Simulation summary

| crystal | system | theory | remark | result |
|---|---|---|---|---|
| amorphous SiO₂ surface with an OH density of 4.1 nm⁻² | etch step (*O)2SiF2 + HF(g) → (*O)SiF3 + *OH (HF breaking the Si-O back bond, with a neighbouring group of the surface as the proton's relay), reactant-state bonds at one Si centre: r(Si–F) = 1.58/1.58 Å, r(Si–O) = 1.59/1.61 Å, cell area = 1.45 nm² | ωB97M-V//r²SCAN+rVV10 | r2SCAN+rVV10 missed its lab check on barriers; one patch of a glass that a learned potential made; one site of one small amorphous model; the surface is metastable, as it has a lower form | intrinsic activation energy (relative to the adsorbed reactant) 2.59 eV; apparent activation barrier relative to the separated reactants 2.02 eV |
| β-Si3N4(0001) with 6.0 NH2 and 6.0 NH per nm² | reaction N-H* + Zr(NEtMe)4 → N-Zr(NEtMe)3* + HNEtMe (first ligand exchange), 1.50 nm² cell | r²SCAN+rVV10 | this method missed its lab check on barriers | activation barrier from the adsorbed state 0.76 eV; relative energy of the transition state (zero = separated reactants) -0.16 eV; reverse barrier from the adsorbed products 0.37 eV |
| Si(100)-(2×1):Cl with one Cl on each dimer atom | etch step (*Si)SiCl3 + Cl(g) → *Si• + SiCl4(g) (Cl• breaking the last Si-Si back bond; once the site has reacted with 2 Cl2; Ge in place of one of the site's Si neighbours), surface area of 1.18 nm² per cell | r²SCAN+rVV10 | this method missed its lab check on barriers; a lower path may exist; includes the strain of a crowded layer; semilocal DFT tends to lower or remove radicals' barriers | intrinsic activation energy (relative to the adsorbed reactant) 0.43 eV; reverse barrier from the adsorbed products 4.86 eV |
| Si0.5Ge0.5(100)-(2×1), with one H on each dimer atom | etch step (*Ge)Ge(OH)3 + H2O(g) + H2O(g) → *GeH + Ge(OH)4(g) + H2O(g) (H2O breaking the last Ge-Ge back bond, with a second H2O as the proton's relay; once the site has reacted with 2 H2O), 1.22 nm² cell | HSE06-D3(BJ)//r²SCAN+rVV10 | r2SCAN+rVV10 missed its lab check on barriers; a higher saddle may lie on the way; a lower path may exist; one random arrangement of the alloy | intrinsic activation energy (relative to the adsorbed reactant) 1.77 eV; apparent activation barrier relative to the separated reactants 0.80 eV; reverse barrier from the adsorbed products 1.34 eV |